Computed values

Nb₃MoRu in C2/c by MS1 => density of states within about 0.4 eV of the Fermi energy 0.488 states/eV per atom